HSE06 (relaxed in HSE06) predicts that an O-vacancy-bound H (one per vacancy) in a-In<sub>2</sub>O<sub>3</sub> with 150 atoms per cell (average over sites, Fermi energy at the conduction band bottom, with respect to ½O<sub>2</sub> and ½H<sub>2</sub>) (remark: a learned potential made the glass; not checked against measurements) has a charged-state formation energy (q = +1) of 2.30 eV.
r²SCAN predicts that H interstitial near the amorphous Al<sub>2</sub>O<sub>3</sub>/amorphous SiO<sub>2</sub> interface (host a-SiO<sub>2</sub>, depth from interface 1: 4.7 Å, bonded neighbors: 1 O at q = +1, 1 Si at q = -1, Fermi level: VBM of a-Al<sub>2</sub>O<sub>3</sub>, reservoir: H<sub>2</sub> molecules) (remark: one site in one model; includes a wider rearrangement of the stack; not checked against measurements) has a ΔH<sub>f</sub> (q = +1) of -1.99 eV.
HSE06 predicts that extra B atom at an interstitial site near the SiO<sub>2</sub>/Si<sub>3</sub>N<sub>4</sub> interface (1.1 Å into the amorphous Si3N4 from interface 2, bonded to 1 N + 2 O at charge +3, bonded to 1 N + 1 O + 1 Si at charge -1, Fermi level at the VBM of amorphous Si3N4, against α-rhombohedral B) (remark: one site in one model; not checked against measurements) has a ΔH<sub>f</sub> (q = +1) of 0.22 eV.
optB88-vdW//rev-vdW-DF2 predicts that atomic H adsorbate on Si-terminated TaSi<sub>2</sub>(10-12) with a preadsorbed Si density of 7.9 per nm² (in-plane cell area 1.53 nm²) (remark: the same calculation in rev-vdW-DF2 missed its lab check on clean surfaces) has a ΔE<sub>form</sub>, H<sub>2</sub>(g) reference of -0.06 eV and a ΔE<sub>ads</sub> relative to the clean surface (positive = weaker adsorption) of 0.27 eV.